First-principles data

At the DFT (PBEsol) level, AlGaCu2O4 [P-3m1] (ε = +1% along [11-20], all other strain components zero) shows an electron effective mass m* of 0.54 m_e.

According to PBE+D3(BJ), ScSbSe3 [R3m] has an electron effective mass m* of 0.76 m_e.